We ran optB88-vdW on Mg4Si3GeN8 [P1] (remark: doubtful: it includes the strain energy of another functional's geometry) and found that its mixing energy relative to MgSiN2 and MgGeN2 in the Pna21 structure is 5.199 meV/atom.